an adlayer of IrCp on Ir(100), 1.19 nm² cell by r2SCAN+rVV10//rev-vdW-DF2 (remark: not checked against measurements; a forced packing, past saturation) -> mean reaction energy per adsorbate for forming the adlayer from Ir(s), CH4(g) and H2(g), at 5.0 nm⁻² 6.26 eV
an adlayer of CN on Al-terminated D023-ZrAl3(110), 1.47 nm² cell by rev-vdW-DF2 (remark: not checked against measurements; the surface itself rearranges) -> average formation energy ΔE_form per adsorbed species at 4.1 adsorbates/nm², with gaseous CH4, NH3 and H2 as references 1.96 eV, average formation energy ΔE_form per adsorbed species at 6.8 adsorbates/nm², with gaseous CH4, NH3 and H2 as references 2.08 eV, average formation energy ΔE_form per adsorbed species at 8.2 adsorbates/nm², with gaseous CH4, NH3 and H2 as references 2.14 eV
CN/η2-CuAl(001) (Al/Cu-terminated, b < c < a setting), 1.23 nm² cell by rev-vdW-DF2 (remark: not checked against measurements; the surface itself rearranges) -> average formation energy ΔE_form per adsorbed species at 5.7 adsorbates/nm², with gaseous CH4, NH3 and H2 as references 2.23 eV
rhodium (100) surface with adsorbed SiCl, 1.16 nm² cell by RPBE//rev-vdW-DF2 -> average formation energy ΔE_form per adsorbed species at 0.9 adsorbates/nm², with gaseous SiH4, HCl and H2 as references -2.99 eV, average formation energy ΔE_form per adsorbed species at 6.9 adsorbates/nm², with gaseous SiH4, HCl and H2 as references -2.99 eV, average formation energy ΔE_form per adsorbed species at 7.7 adsorbates/nm², with gaseous SiH4, HCl and H2 as references -2.80 eV, average formation energy ΔE_form per adsorbed species at 8.6 adsorbates/nm², with gaseous SiH4, HCl and H2 as references -2.63 eV, average formation energy ΔE_form per adsorbed species at 10.3 adsorbates/nm², with gaseous SiH4, HCl and H2 as references -2.26 eV
OH adsorbed on Al/Ru-terminated RuAl(110), 1.01 nm² cell by rev-vdW-DF2 (remark: not checked against measurements; the surface itself rearranges) -> adlayer formation energy per adsorbate at 13.8/nm², with gaseous H2O and H2 as reference states -0.69 eV, adlayer formation energy per adsorbate at 15.8/nm², with gaseous H2O and H2 as reference states -0.61 eV
Al-terminated Ni2Al3(10-11) slab with adsorbed Me-amd, 1.21 nm² cell, Me-amd: N,N'-dimethylacetamidinate by RPBE//rev-vdW-DF2 (remark: not checked against measurements; a forced packing, past saturation) -> average formation energy ΔE_form per adsorbed species at 5.0 adsorbates/nm², with gaseous CH4, NH3 and H2 as references 6.38 eV
OH adlayer on the Al-terminated NiAl(100) surface, 1.0 nm² cell by optB88-vdW//rev-vdW-DF2 (remark: not checked against measurements; the surface itself rearranges) -> adlayer formation energy per adsorbate at 13.1/nm², with gaseous H2O and H2 as reference states -1.82 eV, adlayer formation energy per adsorbate at 17.1/nm², with gaseous H2O and H2 as reference states -1.49 eV
an adlayer of CuCp on Al/Cu-terminated θ-CuAl2(101), 1.41 nm² cell by optB88-vdW//rev-vdW-DF2 (remark: not checked against measurements; may be far too high, as forms that rebuild the surface were set aside) -> mean reaction energy per adsorbate for forming the adlayer from Cu(s), CH4(g) and H2(g), at 5.0 nm⁻² 5.86 eV